Computed values

DD-PBE0 on HSE06 geometries run on wurtzite AlN (space group P6_3mc), silicon incorporated on the nitrogen sublattice (Si_N), charge +2, spin 3/2, about C3v symmetry, nucleus: Si with 4 Al at 2.39 to 2.42 Å, part of the defect and with the most spin (remark: the isotropic part lacks core polarization) finished: A_iso(²⁹Si) = -28.5 MHz, A_dip(²⁹Si) (A∥ = A_iso + 2A_dip) = 0.66 MHz
r2SCAN+rVV10 with HSE06 band edges + a hydrogenic model with r2SCAN's band mass run on zinc-blende GaSb (space group F-43m), Si on Ga's site (remark: an unsure finite-size correction; spin-orbit coupling matters here, and is left out; not converged with the cell's size; this method missed its lab check) finished: donor level (1+/0) above Ev = 0.88 eV, donor level (1+/0) below Ec = 0.00 eV
r2SCAN+rVV10//rev-vdW-DF2 run on NH3* decomposition to NH2* + H* over Ir(111) in the presence of coadsorbed ethylcyclopentadienyl (EtCp) at 1.9 nm⁻², periodic surface cell of 1.61 square nanometres (remark: not checked against measurements) finished: reaction energy relative to isolated adsorbed species, without coadsorbate interactions = 0.34 eV
harmonic transition-state theory on optB88-vdW//rev-vdW-DF2 run on elementary step Ru(C2H4)Cl3* + * → RuCl3* + C2H4* on Ru(0001) (remark: the same calculation in rev-vdW-DF2 missed its lab check on barriers; further bonds break past the saddle) finished: log10 of the forward rate constant in s⁻¹ at 200 °C = 7.5, log10 of the forward rate constant in s⁻¹ at 300 °C = 8.5, log10 of the forward rate constant in s⁻¹ at 400 °C = 9.2, log10 of the reverse rate coefficient in s⁻¹ per surface site at 300 °C, for unit coverages of the reacting species = 10.0
PBEsol run on (111)-oriented SrTiO3/LaAlO3 perovskite superlattice, 2/2 cation-layer sequence, zero stress, sp. gr. P1 (remark: not checked against measurements; functionals give different space groups) finished: lowest zone-centre optical mode frequency (40-atom cell, LO–TO splitting neglected) = 38 cm⁻¹, maximum zone-center optical frequency ω_max for the 40-atom cell excluding LO-TO splitting = 811 cm⁻¹
r2SCAN+rVV10 run on hydroxylated bixbyite In2O3(111), with 3.4 bridging OH per nm², band of the antisymmetric C-H stretch of CH3 bonded to Si (6 modes per cell) at the reacting site after the step O-H* + SiMe3(NMe2) → O-SiMe3* + HNMe2, 1.8 nm² cell (remark: noisy force constants; the product may have lower forms) finished: bond-parallel Cartesian force constant k∥ between the two bonded atoms = 29.7 eV/Å²
RPBE-D3//r2SCAN+rVV10 run on adsorbed SiCl4 on amorphous SiO2 at an OH coverage of 4.1 groups per nm², molecular adsorption, coverage 0.69 nm⁻² (remark: the same calculation in r2SCAN+rVV10 missed its lab check; one small patch, and a learned potential made the glass; the surface is metastable, as it has a lower form) finished: adsorption energy (negative if bound) = -0.60 eV
transition-state theory on ωB97M-V//PBE0-D3(BJ) run on gas-phase reaction P(NEtMe)3 + H2O → P(NEtMe)2(OH) + HNEtMe (remark: not checked against measurements; the barrier from the reactants' complex may be much higher) finished: log10 of the rate per molecule in s⁻¹ at a co-reactant partial pressure of 100 Pa and 200 °C = -13.0, log10 of the rate per molecule in s⁻¹ at a co-reactant partial pressure of 100 Pa and 300 °C = -10.4, log10 of the rate per molecule in s⁻¹ at a co-reactant partial pressure of 100 Pa and 400 °C = -8.6
transition-state theory on r2SCAN+rVV10 run on a-Si:H (10% H, H12Si108 cell), reaction Si-H + H2O → Si-OH + H2 of one molecule with one Si-H bond, at one 1.5 Å bond picked for a low transition state, with the attacked Si bonded to H at 1.50, Si at 2.30, Si at 2.32 and Si at 2.32 Å, and the leaving H to 1 Si (remark: not checked against measurements; a learned potential made the glass; may be several orders of magnitude too high; no tunnelling or back reaction) finished: lg k at 25 °C (rate constant k in s⁻¹, reactant molecule already beside the bond) = -14.7
harmonic transition-state theory on RPBE//rev-vdW-DF2 run on reaction Mo(CH2CHCH2)Cp(CO)2* → MoCp(CO)2* + CH2CHCH2* on Mo(110) (remark: it probably has a faster way to split; only an estimate, as no saddle converged) finished: log10 of the forward rate constant in s⁻¹ at 200 °C = 11.5, log10 of the forward rate constant in s⁻¹ at 300 °C = 11.7, log10 of the forward rate constant in s⁻¹ at 400 °C = 11.9, log10 of the reverse rate coefficient in s⁻¹ per surface site at 300 °C, for unit coverages of the reacting species = -2.0, reactive sticking coefficient at 300 °C (log10) = 0.0
HSE06 on r2SCAN geometries run on a-InGaZnO (In:Ga:Zn = 2:3:1), In atom (neighbours O at 2.07, 2.08, 2.11, 2.20, 2.27 and 2.35 Å; nearest metal In at 3.03 Å; 3.05 Å from the defect) at interstitial H (charge +1; as a hydroxyl; nearest metals In at 2.7 Å, In at 2.8 Å, In at 2.9 Å, In at 2.9 Å and In at 3.0 Å) (remark: such values missed their lab check, which had only other elements; a learned potential made the glass) finished: ¹¹⁵In quadrupole coupling C_Q (eQV_zz/h) = 201 MHz, asymmetry parameter η of the electric field gradient tensor = 0.37
PBEsol ΔSCF on r2SCAN+rVV10 geometries run on bare Si(100), with buckled dimers (p(2×2)), C atom (in C2H5; bonded to 2 H and C, and to Si of the surface) of reacted AlEt3 (split into C4H10Al (on Si) and C2H5 (on Si)), coverage 0.85 per nm² (remark: not checked against measurements; other products may be lower) finished: C 1s core-level shift vs. C bonded to 2 H, C and Al in gas-phase Al(C2H5)3 = -0.49 eV
DD-PBE0 run on peroxide defect formed by hole self-trapping (charge state +2) in a-InGaZnO4, residing within a few Å of an O atom with states at the top of the valence band, original first shell: 1 Zn at 1.91 Å, 2 In at 2.04 and 2.10 Å (remark: a learned potential made the glass; not checked against measurements, and a related check on crystals missed; one site in one model) finished: transition level (2+/0) below Ec = 1.97 eV, transition level (2+/0) above Ev = 1.46 eV
ωB97M-V//ωB97X-D3(BJ) run on gas-phase dissociation ScCl3(NCMe) → ScCl3 + MeCN, NCMe: acetonitrile (remark: not checked against measurements) finished: D_0 = 1.37 eV
PBEsol run on polar orthorhombic (Pca21) HfO2 with Lu on 6.25% of the cation sites and Ta on 6.25% of the cation sites, stress-free, single Hf28Lu2Ta2O64 special quasirandom structure, collective polarization reversal through the Pbcm intermediate with oxygen crossing the cation planes (remark: the same calculation in r2SCAN+rVV10 missed its lab check; real films switch at far lower fields) finished: theoretical intrinsic coercivity from the steepest slope of the polarization-reversal path, forward = 18.2 MV/cm, intrinsic coercive field from the maximum slope of the switching path, backward = 18.4 MV/cm
LAK on r2SCAN geometries run on amorphous InZnO_x (In/Zn = 2/1), In atom (bonded to 6 O; 3.42 Å from the defect) at an O vacancy holding one H (charge -1; as H on metal; the missing O was bonded to 3 In and 1 Zn; nearest metals In at 1.8 Å, In at 2.0 Å, Zn at 2.1 Å, In at 3.2 Å and In at 3.4 Å) (remark: such values missed their lab check, which had only other elements; a learned potential made the glass; it may ionize in a larger cell; metals trap two of the electrons, and in HSE06 such forms are almost never as stable as charge +1; includes a lasting rearrangement of the glass) finished: ¹¹⁵In quadrupole coupling C_Q (eQV_zz/h) = 143 MHz